the study of adsorption in HSE06+D4 (starting from r2SCAN's structures) run on Ni10Cu2Zn4N3(100) [I4/mmm] finished: energy change on nitrogen adsorption using the HSE06 hybrid functional with Grimme's D4 dispersion = -0.78 eV, energy change on oxygen adsorption using the HSE06 hybrid functional with Grimme's D4 dispersion = 0.38 eV, HSE06-D4 adsorption energy of N relative to that of O = -1.16 eV
the study of adsorption in HSE06+D4 (starting from r2SCAN's structures) run on Zr15WN16(10-10) [P-3m1] finished: energy change on nitrogen adsorption using the HSE06 hybrid functional with Grimme's D4 dispersion = -1.49 eV